Calculated properties

According to r2SCAN meta-GGA, Ti30V6C36O (Cm, no. 8) (ISPIN = 1) has a heat of formation of -0.91 eV/atom. According to r2SCAN meta-GGA, Ba2Hf3O8 (C2/m, no. 12) has a heat of formation of -3.61 eV/atom. According to r2SCAN meta-GGA, Cu3O2(BO3) (P2_1/c, no. 14) has a heat of formation of -1.22 eV/atom. At the r2SCAN meta-GGA level, Lu2CoRu3 (R-3m, no. 166) shows a heat of formation of -0.34 eV/atom. According to r²SCAN+rVV10, monoclinic RbTaO3 (C2/m) has a heat of formation of -2.90 eV/atom. According to r2SCAN meta-GGA, Fe3Pt4Cu (P4/mmm) has a heat of formation of -0.31 eV/atom. At the r2SCAN meta-GGA level, Hf3ZrN (Cm, no. 8) shows a heat of formation of -0.81 eV/atom. At the r2SCAN meta-GGA level, RhW23N48 (C222, no. 21) shows a heat of formation of -0.21 eV/atom. At the r²SCANh level, CaZn15Nb8N24 (P1, no. 1) shows a heat of formation of -0.68 eV/atom. According to r2SCAN meta-GGA, Na2GeTeO6 (R3, no. 146) has a heat of formation of -1.68 eV/atom. At the r²SCAN+rVV10 level, Cd2Sn2Sb3P (C2) shows a heat of formation of -0.07 eV/atom. According to r2SCAN meta-GGA, MgV3O6 (C2/m) has a heat of formation of -2.61 eV/atom. According to r2SCAN meta-GGA, CaZnBi2 (P4/nmm, no. 129) has a heat of formation of -0.46 eV/atom. At the r2SCAN meta-GGA level, Nb2W (Fmmm, no. 69) (ISPIN = 1) shows a heat of formation of -0.02 eV/atom. At the r²SCAN+rVV10 level, Cd2CoBr6 (P-31m, no. 162) shows a heat of formation of -0.90 eV/atom. According to r2SCAN meta-GGA, Ni5Ge2 (P6_3cm, no. 185) has a heat of formation of -0.24 eV/atom. At the r2SCAN meta-GGA level, Sc5SiS4 (I4/m) shows a heat of formation of -1.88 eV/atom. At the r2SCAN meta-GGA level, Al5Sb3Te3 (Pmm2) shows a heat of formation of -0.39 eV/atom. At the r2SCAN meta-GGA level, Hf3Zn4Ga4 (Immm, no. 71) shows a heat of formation of -0.32 eV/atom. At the r2SCAN meta-GGA level, NaZnAs (P4/nmm, no. 129) shows a heat of formation of -0.55 eV/atom. According to DFT (PBEsol), Ba3Au3Zn2 (Cmcm, no. 63) has a heat of formation of -0.54 eV/atom. At the HSE06 hybrid DFT level, MgSbF5 (Pnma) shows a heat of formation of -2.87 eV/atom. According to r2SCAN meta-GGA, NaBaSn (Imm2, no. 44) has a heat of formation of -0.54 eV/atom. According to r2SCAN meta-GGA, Ni2Pd (Immm) has a heat of formation of 0.04 eV/atom. At the r2SCAN meta-GGA level, LiRh2Sb (Fm-3m, no. 225) shows a heat of formation of -0.62 eV/atom. At the r2SCAN meta-GGA level, RbV4O8 (I4/m, no. 87) shows a heat of formation of -2.61 eV/atom. According to r2SCAN meta-GGA, RuS (F-43m, no. 216) has a heat of formation of -0.25 eV/atom. At the r²SCAN+rVV10 level, CuHg2InS4 (I-4, no. 82) shows a heat of formation of -0.42 eV/atom. According to r²SCAN+rVV10, BaCuBr3 (P2_1/c, no. 14) has a heat of formation of -1.65 eV/atom. According to r2SCAN meta-GGA, Fe5Ni3 (P4/mmm, no. 123) has a heat of formation of -0.06 eV/atom. At the HSE06+D3 level, MgIn2Se2S2 (R-3m) shows a heat of formation of -0.95 eV/atom. At the r2SCAN meta-GGA level, Li3V6O16 (Pm, no. 6) shows a heat of formation of -2.54 eV/atom.